DFT results

crystal; functional; remark; energy of the substitutional Co above the most stable state of Co there [eV]; energy of the pair of substitutional Co and a vacancy on Ru sites above the most stable state of Co there [eV]
Co diffusion along the Σ7 (0001) twist grain boundary in hcp Ru; PBEsol; the same calculation in r2SCAN missed its lab check; 0.00; 2.03